Compound, Symmetry, Case, experimental value, Functional, Remark, Result
PbSn3Ge4Si4, P1, -, -, PBEsol, -, density of states within about 0.4 eV of the Fermi level 0.092 states/eV per atom; shear modulus (Hill average) 36.45 GPa; Young's modulus (Hill average) 91.08 GPa; highest zone-centre vibration of the computed cell 416.2 cm⁻¹; energy of mixing from SnGeSi and PbGeSi in the C2/m structure 3.936 meV/atom; Poisson's ratio (Hill average) 0.249
PbSi7C2Ge6, Imm2, "+1.6% [001] uniaxial strain, lateral dimensions fixed", -, r²SCAN, -, "density of states within about 0.4 eV of the Fermi level 0.192 states/eV per atom; energy relative to the unstrained cell 1.885 meV/atom; uniaxial stress, positive in tension 2.000 GPa"
VHf3O8, Immm, -, -, PBEsol, -, density of states within about 0.4 eV of the Fermi level 0.303 states/eV per atom; spin polarisation near the Fermi level 99.10 %; shear modulus (Hill average) 97.02 GPa; Young's modulus (Hill average) 254.2 GPa; highest zone-centre vibration of the computed cell 795.6 cm⁻¹; largest spin moment on one atom 0.861 μB
Ti3ZrN2, Imma, 8 GPa, -, PBEsol, -, density of states within about 0.4 eV of the Fermi level 0.517 states/eV per atom
Zn4Mn2MgO7, R3m, constrained to the MgCd2Zn4O7 lattice, -, PBEsol, -, density of states within about 0.4 eV of the Fermi level 0.101 states/eV per atom; spin polarisation near the Fermi level 78.37 %; largest spin moment on one atom 4.066 μB
Cu4Zr6TiSc, I4mm, (001) in-plane biaxial strain of -2.4%, -, r²SCAN+SOC, -, density of states within about 0.4 eV of the Fermi level 0.686 states/eV per atom
In3Cd2NaBa6, Immm, (010) in-plane biaxial strain of +2%, -, WC, -, density of states within about 0.4 eV of the Fermi level 0.851 states/eV per atom
Pt2RuSc3, P4/mmm, -, -, PBEsol, -, density of states within about 0.4 eV of the Fermi level 0.427 states/eV per atom
CoTaZrSi2, F222, -, -, PBEsol+SOC, -, "density of states within about 0.4 eV of the Fermi level 0.800 states/eV per atom; largest spin moment on one atom 1.017 μB; largest orbital moment on one atom, in size 0.092 μB"
Al (aluminium), -, -, "shear modulus 26 GPa (fcc), Young's modulus 69 GPa (bulk), C11 107.3 GPa (fcc, single crystal, 298 K), C12 60.7 GPa (300 K), Poisson's ratio 0.33 (cast)", LDA, doubtful, density of states within about 0.4 eV of the Fermi level 0.369 states/eV per atom; shear modulus (Hill average) 29.80 GPa; Young's modulus (Hill average) 79.86 GPa; elastic constant C11 108.9 GPa; elastic constant C12 70.11 GPa; Poisson's ratio (Hill average) 0.340
Y4SiGe3, Cm, -, -, revTPSS, -, density of states within about 0.4 eV of the Fermi level 0.510 states/eV per atom
TiKF2Cl2, P4/mmm, -, -, LDA, -, density of states within about 0.4 eV of the Fermi level 0.402 states/eV per atom; spin polarisation near the Fermi level 91.73 %; largest spin moment on one atom 0.906 μB
IrTiSi, Pnma, -, -, PBEsol, -, density of states within about 0.4 eV of the Fermi level 0.641 states/eV per atom; shear modulus (Hill average) 110.7 GPa; Young's modulus (Hill average) 285.6 GPa; Poisson's ratio (Hill average) 0.290; longitudinal speed of sound in a polycrystal 6.006 km/s; transverse speed of sound in a polycrystal 3.265 km/s
Pt3Pd3Hf2, Fmmm, -, -, optB86b-vdW, -, density of states within about 0.4 eV of the Fermi level 0.319 states/eV per atom; energy of mixing from HfPd3 and HfPt3 in the Pm-3m structure -24.84 meV/atom
Ni2PdFeB2, Fmm2, -, -, r²SCAN, not the ground state, density of states within about 0.4 eV of the Fermi level 0.645 states/eV per atom; spin polarisation near the Fermi level -36.33 %; largest spin moment on one atom 2.754 μB
Cu2AuAgCa2Si4, C222, -, -, LDA, -, density of states within about 0.4 eV of the Fermi level 0.319 states/eV per atom